Within RPBE ΔSCF on r²SCAN+rVV10 geometries, a Ti atom (in C9H21O3Ti; bonded to 3 O, and to N of the surface) of the adsorbed product of the step Ti(OiPr)4 → Ti(OiPr)3* + OiPr* on clean (100)-oriented TiN surface (θ = 0.86 nm⁻²) (remark: its lab check passed, but had no case like this; not fully relaxed in its magnetic state; the product may have lower forms; less sure for a transition metal in a compound) is found to have an EB(Ti 2p3/2) − EB(substrate Ti 2p3/2) of 0.02 eV.
Within r²SCAN+rVV10, the reaction O-Pd(acac)* + HCOOH → O-Pd(O2CH)* + Hacac (co-reactant's ligand exchange; following O-H* + Pd(acac)2 → O-Pd(acac)* + Hacac; the grafted Pd is bonded to one O and one OH of the surface) on OH-terminated α-cristobalite SiO₂(101) with 4.9 OH nm⁻² as single silanols (lateral cell size 1.63 nm²) (remark: so low a frequency is only rough) is found to have a TS imaginary frequency (lower bound) of 115 cm-1.
a dangling bond on an As atom bonded to two Ga atoms and one In atom close to the In₀.₅Ga₀.₅As(110)/Al₂O₃ interface (1.0 Å into the In0.5Ga0.5As from interface 1, the upper (110) face of In0.5Ga0.5As against Al2O3, total charge 0, reaction: among the atoms of As• + HCl, a step that breaks As-Ga, Al-O, Al-O, Al-O, Al-Cl and O-H and forms As-Cl, Ga-O, Al-O, Al-H, O-Al, Al-O and Al-H) was studied in r²SCAN + harmonic transition-state theory (remark: one path at one site in one model; a more direct path may be much lower; may include a change elsewhere in the stack; the reactants have a lower arrangement; only H's modes are counted, with one too many at the saddle; no tunnelling; not checked against measurements), where its kf,H/kf,D at 125 °C equals 4.0 and its kf,H/kf,D at 400 °C equals 2.1.
Within r²SCAN, a Ga atom (bonded to 4 O; 3.26 Å from the defect) at an O vacancy (charge +2; the missing O was bonded to 4 In; nearest metals In at 2.3 Å, In at 2.4 Å, In at 2.6 Å, In at 2.7 Å and Ga at 3.3 Å) in amorphous indium gallium zinc oxide with an atomic ratio of In:Ga:Zn = 3:2:1 (remark: not checked against measurements; a learned potential made the glass; the structure isn't a minimum in HSE06; without the cell's charged background, about 0.2 eV higher per unit of positive charge; with the core hole its sign may differ) is found to have an initial-state chemical shift of the Ga 1s binding energy from its mean in the defect-free film of 0.36 eV and a ΔEB(Ga 1s, initial state) with respect to the same site in the defect-free cell of 0.02 eV.
Ni(CH₂CHCH₂)₂ adsorbed on Cl-precovered (7.8 nm⁻²) Si-terminated NiSi₂(111) (lateral cell area: 1.15 nm²) was studied in rev-vdW-DF2 (remark: it may split as it lands), where its largest Ni-C bond length inside the adsorbate equals 2.03 angstrom and its internal C-C bond length of the adsorbate equals 1.41 angstrom.
Within HSE06, a near-interfacial H_i defect in the Al₂O₃-on-4H-SiC(0001) structure (2.5 Å into the 4H-SiC from interface 2, the C face, (000-1), of 4H-SiC against Al2O3, bonded to 1 C + 1 Si at charge +1, bonded to 1 C at charge -1) (remark: one site in one model; this method missed its lab check) is found to have a defect level (+1/-1) above EV of 4H-SiC of 1.90 eV, an EC − E(+1/-1) for 4H-SiC of 1.23 eV, a (+1/-1) charge transition level above the VBM of amorphous Al₂O₃ of 4.40 eV and an energy from the +1/-1 transition level up to the amorphous Al₂O₃ CBM of 1.04 eV.
Within optB86b-vdW on r²SCAN geometries, an interstitial palladium atom (Pdᵢ) in cobalt disilicide (CoSi₂) (Fm3̄m, cubic) (remark: not checked against measurements; it pushes an atom of Co off its site) is found to have a dissolution energy of Pd, referenced to bulk Pd of 0.05 eV.
A sulfur–vacancy defect pair (S(O)–V(O)) in theta-aluminium oxide (lowest-energy structure on the migration pathway) was studied in r²SCAN (remark: a rival form or path lies close; not checked against measurements), where its V_rel (q = +2, EF = VBM) equals 15.9 Å³ and its relaxation volume in charge state +2 with the Fermi level at the conduction band minimum equals 30.3 Å³.
Within DD-PBE0 on HSE06 geometries, a sulfur dopant on an oxygen site (S(O)) in magnesia (MgO) (Fm3̄m, cubic) (charge +1, spin 1/2, about D2h symmetry, nucleus: Mg with 6 O at 2.10 to 2.11 Å, 3.63 Å from the atom with the most spin, mean of 4 alike) is found to have a ²⁵Mg quadrupolar coupling constant CQ of -0.39 MHz and a spin-up minus spin-down electron count in the atom's Voronoi cell of -0.002 electrons.
Within r²SCAN, the sulfur-containing [11̄0] symmetric tilt boundary Σ11(113) in bcc molybdenum (interstitial occupancy, solute areal density of 1.01×10¹⁴ cm⁻²) is found to have a minimum S-Mo internuclear distance of 2.36 angstrom, a QTAIM (Bader) atomic charge of the S solute of -1.29 e and a solute-induced expansion normal to the boundary (relative to the clean boundary) of 0.09 angstrom.
Within HISS, near-interface N vacancy in Si₃N₄/GaN(11̄00) (0.5 Å from interface 2 on the GaN side, at a site with 3 Ga and 1 Si nearest neighbours) (remark: one site in one model; the same calculation in HSE06 missed its lab check) is found to have a thermodynamic charge transition level ε(+1/0) referenced to the GaN valence band maximum of 2.95 eV and a thermodynamic charge transition level ε(0/-1) referenced to the GaN valence band maximum of 2.92 eV.
Within HSE06, I on Sb's site in AlSb (F-43m) (remark: spin-orbit coupling matters here, and is left out) is found to have a (2+/0) thermodynamic transition level above the valence band edge of 1.19 eV and a (2+/0) thermodynamic transition level below the conduction band edge of 0.56 eV.
A Zn atom (with a share of the trapped electrons; neighbours O at 1.96, 1.98 and 2.07 Å; nearest metal In at 2.62 Å; 3.88 Å from the defect) at interstitial H (charge -1; as a hydroxyl; nearest metals Zn at 2.5 Å, In at 2.6 Å, In at 2.6 Å, Zn at 2.7 Å and In at 2.9 Å) in amorphous InZnO_x (In/Zn = 2/1) was studied in LAK on r²SCAN geometries (remark: such values missed their lab check; a learned potential made the glass; it may ionize in a larger cell; metals trap two of the electrons, and in HSE06 such forms are almost never as stable as charge +1; includes a lasting rearrangement of the glass; the sign means little, as η is near 1), where its C_Q (e²qQ/h) of ⁶⁷Zn equals -15.3 MHz and its EFG asymmetry parameter η equals 0.98.
Within RPBE, Si diffusion along the Σ7 (321)[-111] symmetric tilt grain boundary in fcc Rh (remark: the same calculation in r2SCAN missed its lab check) is found to have an Em of the substitutional Si–Rh vacancy pair along [1̄11] of 1.21 eV, an Em of the substitutional Si–Rh vacancy pair along [14̄5] of 1.35 eV and a migration energy of the Si interstitial or interstitialcy along [14̄5] of 2.21 eV.
A Ga atom (bonded to 1 H at 1.83 Å and 4 N at 1.97 to 2.03 Å; bonded to the added H; 1.6 Å into the GaN from the interface at the N face (000-1) of GaN) at interstitial H (charge -1; 2.3 Å into the GaN from the interface at the N face (000-1) of GaN) in a stack of pseudomorphic Al0.25Ga0.75N on GaN(0001) was studied in HSE06 (remark: one small model of the interface; the alloy is an ordered stand-in), where its ground-state Ga partial charge from intrinsic atomic orbitals equals 0.83 e.
near-interface O interstitial in SiO₂/Si(111) (2.9 Å into amorphous SiO₂ from interface 1, bonded to 1 O + 1 Si at charge 0 and to 2 Si at charge -2) was studied in HISS (remark: one site in one model; a metastable level in HSE06; the same calculation in HSE06 missed its lab check), where its 0/-1 trap level above the silicon valence band edge equals 0.72 eV.
Within DD-PBE0 on HSE06 geometries, a tantalum–hydrogen defect pair (Ta(Hf)–Hᵢ) in m-hafnium dioxide (charge +1, spin 1/2, about C1 symmetry, nucleus: H with 1 O at 0.98 Å and 1 Ta at 2.35 Å, part of the defect, 2.35 Å from the atom with the most spin) (remark: this charge is never the stable one) is found to have a ¹H isotropic hyperfine coupling constant of 20.3 MHz, a T(¹H) (A∥ = A_iso + 2T) of 4.82 MHz and a spin-up minus spin-down electron count in the atom's Voronoi cell of 0.021 electrons.
Within ωB97M-V/SMD//B3LYP-D4, the transition state in the aqueous oxidation of the Si-Ge bond of SiH2(GeH3)-GeH3 (a cluster model of SiGe) by H2O2 (1 further explicit water, etchant at 1 mol/L, one-step oxidation; at this point: Si-O forms, Ge-O forms, Si-Ge breaks and O-O breaks) is found to have a Si-Ge Wiberg bond order (bond to the leaving group) of 0.96, an IAO charge on the central Si atom of 0.39 e, an IAO partial charge of the leaving germanium atom of 0.21 e and a Wiberg bond order of the Si–O bond being formed of 0.18.
polar orthorhombic (Pca21) Hf0.5Zr0.5O2 with Y on 3.12% of the cation sites and P on 3.12% of the cation sites (stress-free, one quasi-random Hf15Zr15YPO64 cell, single domain, axis 1 the long one and 3 along the polarization as counted from fluorite) was studied in PBEsol (remark: not checked against measurements), where its d33 piezoelectric coefficient equals -1.6 pm/V, its d31 piezoelectric coefficient equals -3.2 pm/V, its d32 piezoelectric coefficient equals -2.5 pm/V, its d15 piezoelectric coefficient equals -2.3 pm/V, its d24 piezoelectric coefficient equals 9.1 pm/V and its d33,f with in-plane substrate clamping, along c equals -3.58 pm/V.
A freestanding 2.88-nm-thick (101)-oriented thin film of titanium trialuminide (Al₃Ti) (I4/mmm, tetragonal) (D0_22, 33-layer slab, both surfaces Al-terminated, cleavage plane 0.87 Å above the next Al plane, T = 300 K, transport along [010]) was studied in PBEsol on rescaled r²SCAN geometries (remark: not checked against measurements), where its width-normalised Sharvin conductance GSh/W equals 16.5 G₀/nm, its area-normalized ballistic conductance equals 0.446 ×10¹⁵ S/m², its ballistic conductance per unit area normalised by its bulk value equals 0.811 and its electrical conductivity normalized to the bulk value for the same constant relaxation time equals 0.677.
Pd impurity in tungsten semicarbide (W₂C) (P3̄1m, trigonal) (element-rich limits at μi = μi(pure element) or where a vacancy formation energy reaches zero, other compounds neglected) was studied in RPBE on r²SCAN geometries (remark: not checked against measurements), where its Q_int (equilibrium, W-rich, from the most stable site) equals 4.81 eV and its Q_int (equilibrium, C-rich, from the most stable site) equals 4.86 eV.
An H atom (neighbours Ga at 1.54 Å (which has 3 O); nearest O at 2.57 and 2.57 Å) at an O vacancy holding one H (charge -1; as H on metal; the missing O was bonded to 3 Ga; nearest metals Ga at 1.9 Å, Ga at 2.2 Å, Ga at 2.5 Å, Ga at 2.5 Å and Ga at 2.9 Å) in amorphous In-Ga oxide (In:Ga = 1:2) was studied in LAK on r²SCAN geometries (remark: such values missed their lab check, which had only other elements; a learned potential made the glass; metals trap two of the electrons, and in HSE06 such forms are almost never as stable as charge +1; includes a lasting rearrangement of the glass), where its quadrupolar coupling C_Q(²H) equals 0.088 MHz and its EFG asymmetry parameter η equals 0.06.
Within r²SCAN+rVV10//rev-vdW-DF2, HCN(ads) → CH(ads) + N(ads) on tetragonal MoSi₂(110) (Mo/Si termination) (remark: not checked against measurements) is found to have a surface reaction energy ΔE, each adsorbate in its own cell of -1.55 eV.
Within one-shot HSE06 on r²SCAN+rVV10 orbitals and geometries, an isolated slab with 6 metal-atom layers built from bulk P21/c HfO₂ in the (001) orientation (dopants in the second cation layer: 2 Dy for Hf and 1 O vacancy in a bare 2×1 cell of 53 Å²) (remark: the same calculation in r2SCAN+rVV10 missed its lab check; includes a lasting rearrangement of the host) is found to have an energy change on moving Dy from the film's middle to the site, negative if favorable of -0.324 eV per Dy.